Simulation summary

According to r2SCAN+rVV10, the etch step H(g) → H (on the site's own Si), with the surface's N-Si parted (the first reaction of H• near the Si-N back bond (to *NH) of (*N)2(*NH)SiF) on β-Si3N4(0001) slab covered with 6.0 F/nm² and 6.0 NH/nm² (1.50 nm² supercell) (remark: the saddle may be that of another motion) has an out-of-plane dipole change per cell at the transition state (relative to the surface before reaction, positive outwards) of -0.25 e Å.
At the r2SCAN+rVV10 level, the reaction Si-H* + Al(OiPr)3 → Si-Al(OiPr)2* + iPrOH (ligand exchange on a hydrogen-ended surface) on H-saturated Si(100)-2×1 (two H per dimer, one on each Si) (1.18 nm² surface cell) (remark: crowded by its periodic images) shows a surface-normal dipole of the simulation cell at the TS minus that of the surface before reaction (positive outwards) of 0.30 e Å, a Hirshfeld charge on the reacting Si atom in the transition state of -0.01 e, a Hirshfeld charge on the reacting H atom in the transition state of 0.03 e, a Hirshfeld charge on the reacting Al atom in the transition state of 0.49 e and a Hirshfeld charge on the reacting O atom in the transition state of -0.19 e.
At the r2SCAN+rVV10 level, the etch step (*GeH)(*Si)2Si(OH) + HF(g) + H2O(g) → (*GeH)(*Si)2SiF + H2O(g) + H2O(g) (HF replacing OH, with H2O as the proton's relay) on OH/H-terminated Si0.5Ge0.5(100) (OH on Si and H on Ge in each dimer, alternating sides of the row) (Si site with initial bond lengths Si–O 1.66 Å, Si–Si 2.35 and 2.36 Å, Si–Ge 2.47 Å, cleavage of the 1.66 Å bond, 1.22 nm² surface cell) (remark: one random arrangement of the alloy; the saddle covers only part of the step) shows an out-of-plane dipole change per cell at the transition state (relative to the surface before reaction, positive outwards) of 0.24 e Å, a Hirshfeld charge on the reacting Si atom at the transition state of 0.20 e and a Hirshfeld charge on the reacting F atom at the transition state of -0.19 e.
At the r2SCAN+rVV10 level, the etch step (*O)2SiF2 + HF(g) → (*O)SiF3 + *OH (HF breaking the Si-O back bond; once the site has reacted with 1 HF) on a-SiO2 surface at a coverage of 4.1 F nm⁻² (central Si with r(Si–F) = 1.56, 1.57 Å and r(Si–O) = 1.60, 1.60 Å before reaction, scissile bond 1.60 Å, A_cell = 1.45 nm²) (remark: one patch of a glass that a learned potential made; one site of one small amorphous model; the surface is metastable, as it has a lower form) shows an out-of-plane dipole change per cell at the transition state (relative to the surface before reaction, positive outwards) of -0.02 e Å and an out-of-plane dipole change per cell with the reaction products still adsorbed (relative to the surface before reaction, positive outwards) of 0.10 e Å.